Ni3Sn in P63/mmc, (0001) surface, 10.5 Å film; GGA-PBEsol (remark: doubtful); density of states within about 0.2 eV of the Fermi level 0.849 states/eV per atom
YLuF6 in P2/m, neutral F vacancy (next to 3 F, 2 Lu and 1 Y), 32-atom cell; GGA-PBEsol; mean outward shift of the defect site's first shell of neighbours -0.050 Å; largest shift of a host atom 0.282 Å